Compound, Space group, Case, Theory, Remark, Isotropic hyperfine coupling constant of ⁶⁷Zn [MHz], Axial hyperfine parameter b(⁶⁷Zn) (where A∥ = a + 2b) [MHz]
wurtzite ZnO, "P63mc, #186", "N interstitial, charge 0, spin 1/2, about Cs symmetry, nucleus: Zn with 4 O at 1.93 to 1.97 Å, 2.69 Å from the atom with the most spin, mean of 2 alike", r2SCAN on HSE06 geometries, the isotropic part lacks core polarization, 13.8, 2.41